Be$_3$AgCu$_5$Co (P4mm) / r²SCAN / shear modulus: 71 GPa / Young's modulus: 186 GPa
InI (Fm-3m, No. 225) / r²SCAN / shear modulus: 6 GPa / Young's modulus: 16 GPa
Y2C electride (R-3m) / r2SCAN+D4 / shear modulus: 33 GPa / Young's modulus: 86 GPa
Ag2Ni3Mn3FePd(PO4)6 (C2) / r2SCAN+U / shear modulus: 48 GPa
Ba<sub>3</sub>ZnTe<sub>2</sub>S<sub>3</sub> (P6<sub>3</sub>/m, No. 176) / r2SCAN+rVV10 / shear modulus: 14 GPa / Young's modulus: 36 GPa
Mn<sub>6</sub>AlSi (P4/mmm, No. 123) / r²SCAN / shear modulus: 87 GPa / Young's modulus: 213 GPa
Na<sub>2</sub>BaO (P4/nmm, No. 129) / r²SCAN / shear modulus: 11 GPa / Young's modulus: 26 GPa
SbNOF6 (I2_13) / r2SCAN+rVV10 / shear modulus: 12 GPa / Young's modulus: 32 GPa